Q: What does PET-MAD-S 1.6 (machine-learned potential) give for a neutral native La interstitial (La<sub>i</sub>) in monoclinic La<sub>3</sub>Pt<sub>4</sub>Zn<sub>4</sub> in C2/m (33-atom cell, chemical potentials of the pure elements)?
A: The formation enthalpy is 1.66 eV.

Q: What does DFT-r2SCAN give for monoclinic TaNb<sub>3</sub>N<sub>4</sub>O<sub>4</sub> in Cm (remark: doubtful)?
A: The electron effective mass m* is 1.45 m_0.

Q: What does DFT-r2SCAN give for a C-on-N substitution (C<sub>N</sub>) (site 4 of 4) in monoclinic Mg<sub>2</sub>SnSiN<sub>4</sub> in P2<sub>1</sub> (site fraction 1/16)?
A: The total spin moment per cell is 1 μB and the largest atomic spin magnetic moment is 0.452 μB.

Q: What does DFT-HSE06 give for the (001) surface of CsYbI3 in Pnma (8.3 Å film) (remark: 4f levels left out)?
A: The computed bandgap is 4.83 eV.

Task: estimate the DFT-PBEsol result for rhombohedral Ti<sub>3</sub>NbC<sub>2</sub>N<sub>2</sub> in R3m.
Answer: heat of formation -1.31 eV per atom

Task: estimate the HSE03 result for NbRu2Zn in Immm.
Answer: average volume per atom 14.4 Å³/atom

Task: estimate the LDA+SOC result for a (11-20)-oriented surface of trigonal NaLi<sub>2</sub>LaP<sub>2</sub> in P-3m1 (d<sub>slab</sub> = 10.7 Å).
Answer: surface energy σ 1.04 J/m^2

Q: What does SOGGA give for tetragonal MgZrSb in P4/nmm?
A: The B<sub>0</sub> is 77 GPa.

Q: What does DFT-r2SCAN give for a Pt-on-Pd substitution (Pt<sub>Pd</sub>) (site 2 of 2) in tetragonal CoPd<sub>3</sub> in I4/mmm (site fraction 1/24)?
A: The largest atomic spin magnetic moment is 2.339 μB.

Task: estimate the PET-OMat-S (machine-learned potential) result for tetragonal Ti<sub>4</sub>Pd<sub>4</sub>Zn in I4/mmm.
Answer: C<sub>44</sub> 55.58 GPa, Voigt-Reuss-Hill Poisson ratio ν<sub>VRH</sub> 0.372, longitudinal wave velocity of the polycrystalline aggregate 4.782 km/s, isotropic aggregate V<sub>S</sub> 2.161 km/s and Debye characteristic temperature from elastic data 290.4 K

Q: What does DFT (LDA) give for the (11-20) surface of LaYGeSe in R3m (4.2 Å film)?
A: The E<sub>vac</sub> − E<sub>CBM</sub> is 3.32 eV.

Task: estimate the HSEsol result for the (110) surface of CoSn4 in Ccce (10.9 Å film).
Answer: E<sub>vac</sub> − E<sub>F</sub> 4.28 eV

Q: What does DFT-HSE06 give for a neutral native Bi interstitial (Bi<sub>i</sub>) in trigonal NaGeBiTe<sub>3</sub> in P3m1 (24-atom supercell)?
A: The computed largest spacing between adjacent energy levels near the Fermi level is 0.410 eV and the computed energy separation between the highest filled and lowest empty states is 0.000 eV.

Q: What does r2SCAN+D3(BJ)-ATM give for orthorhombic CdGa<sub>6</sub>N<sub>2</sub>P<sub>5</sub> in Imm2 (two solute atoms near each other) (remark: doubtful: it includes the strain energy of another functional's geometry)?
A: The pair interaction energy E<sub>int</sub> (negative values indicate attraction) is -0.602 eV.

Q: What does DFT (LDA) give for orthorhombic Ti<sub>4</sub>Pd<sub>2</sub>Si<sub>3</sub>Ge in Amm2?
A: The heat of formation is -0.82 eV per atom.

Task: estimate the DFT-HSE06 result for a (10-10)-oriented surface of hexagonal Sc<sub>3</sub>Pt<sub>3</sub>CuGe<sub>2</sub> in P-62m (d<sub>slab</sub> = 5.7 Å).
Answer: E<sub>vac</sub> − E<sub>F</sub> 3.90 eV

Task: estimate the DFT-HSE06 result for tetragonal PtAu<sub>3</sub> in I4/mmm (remark: doubtful: it includes the strain energy of another functional's geometry).
Answer: heat of formation 0.00 eV per atom

Q: What does r2SCAN+SOC give for a (1 0 0)-oriented surface of tetragonal La<sub>2</sub>Rh<sub>2</sub>Pd in P4/mbm (d<sub>slab</sub> = 7.4 Å)?
A: The average DOS within approximately ±0.2 eV of the Fermi level is 0.324 states/eV per atom.

Task: estimate the DFT-r2SCAN result for Cd substituting for Zr in monoclinic ZrO2 in P21/c (1 in 8).
Answer: total spin moment per cell 2 μB and largest atomic spin magnetic moment 0.506 μB

In experiments on bulk Au2Al (phase not stated), the band gap is 0 eV (metallic, no gap).
Task: estimate the HISS result for the (010) surface of Au2Al in Cmc21 (17.7 Å film).
Answer: computed bandgap 0.00 eV

Task: estimate the DFT (LDA) result for a Pt-on-Ni substitution (Pt<sub>Ni</sub>) in epsilon-Ni<sub>3</sub>N (site fraction 1/18) (remark: doubtful: it includes the strain energy of another functional's geometry).
Answer: substitution energy E<sub>sub</sub> 1.09 eV

Task: estimate the SCAN+rVV10 result for a neutral Ge vacancy in Gd2Ge2O7 in C2/m (33-atom cell).
Answer: total spin moment per cell 46 μB and largest atomic spin magnetic moment 6.832 μB

Task: estimate the DFT-PBEsol result for hexagonal RuIr<sub>3</sub> in P6<sub>3</sub>/mmc.
Answer: computed bandgap 0.00 eV

Task: estimate the vdW-DF3-opt2 result for the (0001) surface of Zr3In in P63/mmc (10.3 Å film).
Answer: E<sub>vac</sub> − E<sub>F</sub> 4.24 eV